Computed values

* clean Pt(111) surface, one impact of a neutral 6.8 eV Xe atom, incident at 45° from the normal, on a line that passes 1.61 Å from Pt at the top and 1.20 Å from Pt at the top, slab at 0 K, depths below the host's highest atom, negative above it: r2SCAN molecular dynamics (remark: one trajectory, not a mean) kinetic energy of the projectile at t = 108.4 fs 4.73 eV, kinetic energy of the projectile at t = 133.7 fs 4.16 eV, kinetic energy of the projectile at t = 187.5 fs 4.07 eV, kinetic energy of the projectile at t = 239.9 fs 4.35 eV, kinetic energy of the projectile at t = 316.7 fs 4.35 eV, kinetic energy of the projectile at t = 368.3 fs 4.30 eV
* fluorinated m-HfO2(-111) (18.3 F/nm²), one impact of a neutral 25 eV Ar atom, incident along the normal, on a line that passes 1.14 Å from F 1.0 Å above the top and 1.30 Å from Hf 0.5 Å below the top, slab at 0 K, depths below the host's highest atom, negative above it: r2SCAN molecular dynamics (remark: one trajectory, not a mean) kinetic energy of the projectile at t = 37.3 fs 5.71 eV, kinetic energy of the projectile at t = 56.1 fs 1.74 eV, kinetic energy of the projectile at t = 98.1 fs 2.91 eV, kinetic energy of the projectile at t = 116.1 fs 3.09 eV, kinetic energy of the projectile at t = 134.1 fs 3.11 eV, kinetic energy of the projectile at t = 170.1 fs 3.10 eV
* Si(100)-(2×1):F with one F per dimer Si atom, one impact of a neutral 5 eV H atom, incident along the normal, on a line that passes 1.31 Å from Si 2.5 Å below the top and 0.63 Å from Si 3.9 Å below the top, slab at 0 K, depths below the host's highest atom, negative above it: r2SCAN molecular dynamics (remark: one trajectory, not a mean) kinetic energy of the projectile at t = 0.3 fs 5.01 eV, kinetic energy of the projectile at t = 2.3 fs 5.00 eV, kinetic energy of the projectile at t = 4.4 fs 4.96 eV, kinetic energy of the projectile at t = 6.4 fs 4.95 eV, kinetic energy of the projectile at t = 8.5 fs 5.04 eV, kinetic energy of the projectile at t = 10.5 fs 5.16 eV
* graphite(0001), one impact of a neutral 14 eV Ar atom, incident at 45° from the normal, on a line that passes 1.47 Å from C at the top and 0.92 Å from C at the top, slab at 0 K, depths below the host's highest atom, negative above it: r2SCAN molecular dynamics (remark: one trajectory, not a mean) kinetic energy of the projectile at t = 58.3 fs 5.80 eV, kinetic energy of the projectile at t = 70.5 fs 6.02 eV, kinetic energy of the projectile at t = 82.5 fs 6.10 eV, kinetic energy of the projectile at t = 94.5 fs 6.13 eV, kinetic energy of the projectile at t = 106.4 fs 6.13 eV
* clean W(100) surface, one impact of a neutral 8 eV He atom, incident along the normal, on a line that passes 1.08 Å from W at the top and 1.44 Å from W 1.5 Å below the top, slab at 0 K, depths below the host's highest atom, negative above it: r2SCAN molecular dynamics (remark: one trajectory, not a mean) kinetic energy of the projectile at t = 23.5 fs 4.14 eV, kinetic energy of the projectile at t = 34.1 fs 3.65 eV, kinetic energy of the projectile at t = 38.4 fs 6.24 eV, kinetic energy of the projectile at t = 42 fs 7.01 eV, kinetic energy of the projectile at t = 49 fs 7.29 eV